DFT results

r²SCAN predicts that Pd2WO4 (space group #15) has a net magnetic moment μ of 0.00 μB/atom.
r²SCAN gives Fe3O2(O2)3 (space group R-3m) (remark: the magnetic order is undecided) a net magnetic moment μ of 0.50 μB/atom.
r²SCAN gives Mg3Ga2B10 (space group #191) a net magnetic moment μ of 0.00 μB/atom.
r²SCAN gives Li3MgB6C6 (space group #162) a net magnetic moment μ of 0.00 μB/atom.
r²SCAN predicts that HoPdGa (space group #62) (remark: 4f moments left out) has a net magnetic moment μ of 0.00 μB/atom.
r²SCAN gives YbCu2Al (space group P63/mmc) a net magnetic moment μ of 0.00 μB/atom.
r²SCAN predicts that Sc2B2C (space group #166) has a net magnetic moment μ of 0.00 μB/atom.
r²SCAN predicts that RaTcO3 (space group #166) has a net magnetic moment μ of 0.00 μB/atom.